DFT results

crystal, symmetry, case, method, remark, result
orthorhombic LiCaSb(210) surface, Pnma, "outermost layer Sb, subsurface Ca, from the bulk band edges", HSE, -, VBM depth below vacuum 4.1 eV
tetragonal CdSiAs2 (cadmium silicon arsenide), P-4m2, "(001) face, outermost layer half a layer of Cd, subsurface As", r²SCAN, -, "Cd surface-atom displacement along the outward normal, referenced to the slab center -1.00 Å"
monoclinic RhSbAs, P2_1/c, "P_As defect, in the growth that favours it most", r2SCAN with HSE06 band edges, -, defect formation enthalpy with the Fermi energy at midgap 0.09 eV
L12 TaIr3, -, "V_Ta^× defect, Ta-rich", r²SCAN, -, formation energy before geometry optimization 5.14 eV; change in net magnetisation 0.0 μ_B
SrAgSF, P4/nmm, self-trapped hole, r²SCAN, "The perfect crystal gains by a distortion that a defect or a carrier set off in another calculation, so it is probably unstable at 0 K, and these numbers are for the undistorted form; no self-trapped carrier was found", energy gain upon self-trapping 0.00 eV
Li2CaGeO4, I-42m, Al on Ge's site, HSE, -, (+1/0) CTL above the VBM 1.09 eV; (+1/0) CTL below the CBM 5.09 eV; (0/-1) CTL above the VBM 1.15 eV; (0/-1) CTL below the CBM 5.03 eV
triclinic C4H14MnN8O6(010) surface, P-1, "outermost layer O (out of HO), subsurface H (out of HO) and H", r2SCAN+rVV10, -, site-projected magnetic moment of the outermost Mn atoms 4.18 μ_B
rhombohedral ScIr3Si7(0001) surface, R-3c, "outermost layer half a layer of Sc, subsurface 3 Si", r²SCAN, -, average surface stress (f_xx + f_yy)/2 (positive in tension) 0.5 N/m
cubic Zr3TiO(100) surface, Pm-3m, "outermost layer Zr2O, subsurface ZrTi", r²SCAN, -, electron work function 2.9 eV
cubic Ba2TiSnO6, Fm-3m, "V_O defect, in the growth that favours it most", r2SCAN with HSE06 band edges, further charges may be stable, defect formation enthalpy with the Fermi energy at midgap 0.62 eV
Mg2ZnO3, Cmc21, "F on O's site, site 4a at 0 0.33 0.89", HSE, -, (+1/0) CTL above the VBM 4.19 eV; (+1/0) CTL below the CBM 0.11 eV
monoclinic NaGa2PaCl8, P2/m, -, r2SCAN+rVV10, -, ionisation energy of the monolayer 6.35 eV; monolayer electron affinity 5.33 eV; overall nucleus-to-nucleus thickness of the 2D sheet 3.13 Å; repeat distance per layer in the bulk 4.86 Å; distance of closest approach between atoms of different layers 3.21 Å
tetragonal CuAlBr4 (copper(I) tetrabromoaluminate), P-42c, V_Br defect, r2SCAN+rVV10 with HSE06 band edges, further charges may be stable, ZPL (e⁻ capture at q = +1) 2.08 eV; structural relaxation energy after a defect of charge +1 captures an electron 0.79 eV; emission peak energy for radiative electron capture in charge state +1 1.28 eV; emission bandwidth at 300 K for electron capture by a center of charge +1 0.49 eV
SrMoN3, P1, "Sr vacancy, site 1a at 0.06 0.54 0.47", HSE, further charges may be stable, (0/-1) CTL above the VBM 0.60 eV; (0/-1) CTL below the CBM 0.82 eV; (-1/-2) CTL above the VBM 1.16 eV; (-1/-2) CTL below the CBM 0.26 eV
BaMg2P2, I4/mmm, "(101) surface, ending in P over Mg, from the bulk band edges", r²SCAN, -, VBM depth below vacuum 5.0 eV
monoclinic BaSb3(001) surface, C2/m, "outermost layer Ba, subsurface Sb", r2SCAN+rVV10, -, "Ba surface-atom displacement along the outward normal, referenced to the slab center -0.26 Å"
TaMnGe, P-62m, "Mn and Ta on each other's sites, charge: 0", r²SCAN, -, formation energy of a pair of neighbouring anti-site defects 1.10 eV
rhombohedral ordered Mg0.5Cd0.5Se, R3m, "V_Se defect, site 3a at 0 0 0.88", DD-RSH-CAM, -, (+2/0) CTL above the VBM 1.71 eV; (+2/0) CTL below the CBM 1.31 eV
monoclinic ordered CuInSe1.5S0.5, C2, V_Cu defect, r2SCAN with HSE06 band edges, -, (0/-1) CTL above the VBM 0.04 eV; (0/-1) CTL below the CBM 0.84 eV
monoclinic ZrO2, P21/c, Ge on Zr's site next to Ge on Zr's site, r²SCAN, -, complex binding energy for Ge_Zr^× + Ge_Zr^• -> (Ge_Zr-Ge_Zr)^• (energy released on pairing) 0.50 eV; complex binding energy for Ge_Zr^× + Ge_Zr^× -> (Ge_Zr-Ge_Zr)^× (energy released on pairing) 0.36 eV; complex binding energy for Ge_Zr′′ + Ge_Zr^× -> (Ge_Zr-Ge_Zr)′′ (energy released on pairing) 0.44 eV; complex binding energy for Ge_Zr′′ + Ge_Zr′′ -> (Ge_Zr-Ge_Zr)′′′′ (energy released on pairing) -0.38 eV
monoclinic Nb2PdS6, C2/m, -, r2SCAN+rVV10, -, overall nucleus-to-nucleus thickness of the 2D sheet 3.64 Å; repeat distance per layer in the bulk 5.85 Å; distance of closest approach between atoms of different layers 3.37 Å
defect chalcopyrite HgAl2Se4, -, "Li_Hg defect, in the growth that favours it most", r2SCAN with HSE06 band edges, further charges may be stable, energy of formation for net charge +1 with the electron chemical potential at the VBM 1.04 eV; energy of formation for net charge 0 with the electron chemical potential at the VBM 0.86 eV; energy of formation for net charge -1 with the electron chemical potential at the VBM 1.55 eV
rhombohedral CdPdF6, R-3, Pd_Cd defect, r2SCAN with HSE06 band edges, further charges may be stable, emission bandwidth at 300 K for electron capture by a center of charge +1 0.47 eV
monoclinic Ba2LaNbO6(111) surface, C2/m, "outermost layer O, subsurface O and O, from the bulk band edges", r²SCAN, -, VBM depth below vacuum 5.6 eV